crystal	symmetry	theory	calculated bandgap energy [eV]
MgCr2S4	C2/m	hybrid DFT (HSE06)	2.2
La2(CN2)3	R-3c	hybrid DFT (HSE06)	5.0